At the transition-state theory on r2SCAN+rVV10 level, the reaction [C4H9O3P]H* + MoO2Cl2 → [C4H9O3P]MoO2Cl* + HCl at a full inhibitor layer of butylphosphonic acid (bound by BuPO3H2 + OH* → PC4H10O3* + H2O; 3.4 per nm²) on amorphous SiO₂ film surface with an areal OH density of 4.1/nm² (lateral cell area 1.45 nm², under 10 Pa of gas) (remark: not checked against measurements; one patch of a glass that a learned potential made; the slab has a lower form; with estimated vibrations) shows an activation energy for reaction out of the adsorbed state from the Arrhenius equation at 400 °C of 0.46 eV, a base-10 logarithm of the Arrhenius A factor for reaction from the adsorbed precursor state in s⁻¹ at 400 °C of 13.2, a base-10 logarithm of the unimolecular rate constant from the adsorbed state in s⁻¹ at 400 °C of 9.8 and a lg of the reactive collision probability at the surface at 400 °C of -1.6.
According to transition-state theory on optB88-vdW//r2SCAN+rVV10, the reaction N-H* + Ru(tmm)(CO)3 → N-Ru(CO)3(tmm·H)* (Ru(tmm)(CO)3 = tricarbonyl(trimethylenemethane)ruthenium) at a full inhibitor layer of HCOOH (bound by HCOOH + NH2* → CHO2* + NH3; 4.3 per nm²) on amorphous Si₃N₄, surface groups: 4.3 NH₂/nm² + 4.3 NH/nm² (lateral cell area 1.16 nm², under 10 Pa of gas) (remark: not checked against measurements; from a constrained structure, not a true saddle; its edge-sharing tetrahedra may be unusually reactive; one patch of a glass that a learned potential made; the slab has a lower form; the true top may be higher; with estimated vibrations) has an activation energy for reaction out of the adsorbed state from the Arrhenius equation at 250 °C of 1.37 eV, a base-10 logarithm of the unimolecular rate constant from the adsorbed state in s⁻¹ at 250 °C of 0.0, a log10 k_r (reverse reaction, k_r in s⁻¹) at 250 °C of 3.3 and a lg(r_f / s⁻¹) per site, reverse reaction excluded, T = 250 °C of -6.8.